Calculations on a (001) slab of ordered Mg0.5Cd0.5Se [P-4m2] with r2SCAN+rVV10 yield a surface energy σ of 0.63 J/m^2.

Calculations on a (001) slab of Mg7Al22O40 [Cm] with r²SCAN yield a surface energy σ of 2.19 J/m^2.

With r²SCAN, we obtain for the (111) surface of K2LiVO4 [C2/m] a surface energy σ of 0.39 J/m^2.

With r²SCAN, we obtain for a (10-11) slab of SrGeTeO6 [P312] (remark: may be polar) a surface energy σ of 1.04 J/m^2.

With r2SCAN+U, we obtain for a (11-23) slab of Mg3Ni3MnO8 [R-3m] (remark: may be polar) a surface energy σ of 1.92 J/m^2.

With PBEsol, we obtain for the (210) surface of Cr3Ge [Pm-3n] (no spin) a surface energy σ of 2.97 J/m^2.

With r2SCAN+rVV10, we obtain for the (001) surface of Ba2CdTe3 [Pnma] a surface energy σ of 0.44 J/m^2.

With r²SCAN, we obtain for a (01-14) slab of Y3Cu2Ga [P-3m1] a surface energy σ of 1.15 J/m^2.